{"formula": "tetragonal Ca4LaSe5", "sg": "I4/mmm, #139", "case": "(100) facet, film 8.3 angstroms in thickness", "xc": "HSE", "remark": "doubtful", "DOS within ~0.2 eV of EF [states/eV per atom]": 0.248}
{"formula": "monoclinic Sr2PtZn", "sg": "P2_1/m, #11", "case": "(100) facet, film 11.5 angstroms in thickness", "xc": "N12", "remark": "doubtful", "DOS within ~0.2 eV of EF [states/eV per atom]": 0.476}
{"formula": "Mg3Hf2TaN6", "sg": "C2/m", "case": "(100) surface, 6.6 Å film", "xc": "r2SCAN+SOC", "DOS within ~0.2 eV of EF [states/eV per atom]": 0.205}
{"formula": "monoclinic In2Sn", "sg": "C2/m, #12", "case": "(001) facet, film 19.5 angstroms in thickness", "xc": "r²SCAN", "DOS within ~0.2 eV of EF [states/eV per atom]": 0.450}
{"formula": "hexagonal HfRhGe", "sg": "P-62m, #189", "xc": "HSE", "DOS within ~0.2 eV of EF [states/eV per atom]": 0.447}
{"formula": "cubic MgPtIn", "sg": "F-43m, #216", "case": "(110) facet, film 13.4 angstroms in thickness", "xc": "mBEEF", "DOS within ~0.2 eV of EF [states/eV per atom]": 0.505}
{"formula": "orthorhombic NbCoP", "sg": "Pnma, #62", "case": "(100) facet, film 9.1 angstroms in thickness", "xc": "r²SCAN", "DOS within ~0.2 eV of EF [states/eV per atom]": 0.839}
{"formula": "monoclinic Hf2Ta3", "sg": "C2/m, #12", "xc": "HSE", "DOS within ~0.2 eV of EF [states/eV per atom]": 0.888}
{"formula": "orthorhombic La4RuIr", "sg": "Cmmm, #65", "case": "(100) facet, film 18.8 angstroms in thickness", "xc": "HSE", "DOS within ~0.2 eV of EF [states/eV per atom]": 0.440}
{"formula": "tetragonal TaPt8", "sg": "I4/mmm, #139", "case": "(001) facet, film 5.9 angstroms in thickness", "xc": "r²SCAN", "DOS within ~0.2 eV of EF [states/eV per atom]": 0.881}
{"formula": "hexagonal TiNb2N3", "sg": "P-6m2, #187", "case": "(11-20) facet, film 8.7 angstroms in thickness", "xc": "r2SCAN+D3(BJ)+SOC", "DOS within ~0.2 eV of EF [states/eV per atom]": 0.538}
{"formula": "monoclinic SrPt2InSb", "sg": "P2_1/m, #11", "xc": "HSE", "DOS within ~0.2 eV of EF [states/eV per atom]": 0.436}
{"formula": "MgPd4Sn2", "sg": "R-3m", "case": "(0001) surface, 7.2 Å film", "xc": "HSE", "DOS within ~0.2 eV of EF [states/eV per atom]": 0.377}
{"formula": "tetragonal ScRu2P2", "sg": "I4/mmm, #139", "case": "(100) facet, film 4.0 angstroms in thickness", "xc": "optB86b-vdW", "DOS within ~0.2 eV of EF [states/eV per atom]": 0.853}
{"formula": "ZrTa5Mo6", "sg": "Immm", "case": "(001) surface, 6.8 Å film", "xc": "r2SCAN+D3(BJ)+SOC", "DOS within ~0.2 eV of EF [states/eV per atom]": 1.015}
{"formula": "ZrAuGa", "case": "(11-20) film, about 9 Å thick", "xc": "GGA-PBEsol", "DOS within ~0.2 eV of EF [states/eV per atom]": 0.924}
{"formula": "Ca2AlF8", "sg": "C2/m", "case": "(100) surface, 8.8 Å film", "xc": "HSE", "DOS within ~0.2 eV of EF [states/eV per atom]": 0.493}
{"formula": "monoclinic Ca2AgGaN", "sg": "P2_1/m, #11", "case": "(001) facet, film 14.7 angstroms in thickness", "xc": "N12", "DOS within ~0.2 eV of EF [states/eV per atom]": 0.363}
{"formula": "HfZrPd4In2", "sg": "P-6m2", "case": "(11-20) surface, 4.5 Å film", "xc": "HSE", "DOS within ~0.2 eV of EF [states/eV per atom]": 0.565}
{"formula": "tetragonal CaIr2In7", "sg": "I4/mmm, #139", "case": "(100) facet, film 6.8 angstroms in thickness", "xc": "r²SCAN", "remark": "doubtful", "DOS within ~0.2 eV of EF [states/eV per atom]": 0.617}
{"formula": "TiCo2Si", "case": "(110)-cut slab, roughly 8 angstroms thick", "xc": "SOGGA", "DOS within ~0.2 eV of EF [states/eV per atom]": 0.798, "spin polarisation in the vicinity of the Fermi level [%]": 0.29}
{"formula": "IrRh2In4", "case": "(10-11)-cut slab, thickness: approx. 8 Å, indexing: ordered cell, substitution: Al for outermost In", "xc": "DFT-LDA", "DOS within ~0.2 eV of EF [states/eV per atom]": 0.510}
{"formula": "Fe5O8", "case": "(110) film, about 10 Å thick", "xc": "r²SCAN", "DOS within ~0.2 eV of EF [states/eV per atom]": 0.216, "spin polarisation in the vicinity of the Fermi level [%]": -99.79, "largest atomic spin magnetic moment [μ_B]": 3.840}
{"formula": "cubic Mg2AuAg", "sg": "Fm-3m, #225", "case": "(110) facet, film 9.2 angstroms in thickness", "xc": "DFT-LDA", "DOS within ~0.2 eV of EF [states/eV per atom]": 0.366}
{"formula": "RuIr3", "sg": "P4/mmm", "case": "(110) surface, 5.7 Å film", "xc": "r²SCAN", "remark": "doubtful", "DOS within ~0.2 eV of EF [states/eV per atom]": 1.213}
{"formula": "tetragonal AmOCl", "sg": "P4/nmm, #129", "case": "(101) facet, film 13.6 angstroms in thickness", "xc": "GGA-PBEsol", "remark": "doubtful", "DOS within ~0.2 eV of EF [states/eV per atom]": 1.433, "spin polarisation in the vicinity of the Fermi level [%]": 100}
{"formula": "hexagonal CaAg2In", "sg": "P6_3/mmc, #194", "case": "(10-10) facet, film 8.2 angstroms in thickness", "xc": "HSE", "DOS within ~0.2 eV of EF [states/eV per atom]": 0.490}
{"formula": "tetragonal CaLaZn", "sg": "I4mm, #107", "xc": "HSE", "DOS within ~0.2 eV of EF [states/eV per atom]": 0.787, "mean Fermi velocity ⟨vF⟩ [10⁵ m/s]": 3.175}
{"formula": "orthorhombic AgCu5", "sg": "Cmmm, #65", "case": "(010) facet, film 10.9 angstroms in thickness", "xc": "BEEF-vdW", "DOS within ~0.2 eV of EF [states/eV per atom]": 0.264}
{"formula": "rhombohedral YZrP2", "sg": "R-3m, #166", "case": "(11-20) facet, film 13.3 angstroms in thickness", "xc": "SOGGA", "DOS within ~0.2 eV of EF [states/eV per atom]": 0.454}
{"formula": "tetragonal Ir4CuGa3", "sg": "I4/mmm, #139", "case": "(100) facet, film 4.2 angstroms in thickness", "xc": "r²SCAN", "DOS within ~0.2 eV of EF [states/eV per atom]": 0.935}
{"formula": "orthorhombic LaNiGe2", "sg": "Cmcm, #63", "case": "(001) facet, film 6.3 angstroms in thickness", "xc": "r²SCAN", "DOS within ~0.2 eV of EF [states/eV per atom]": 0.779}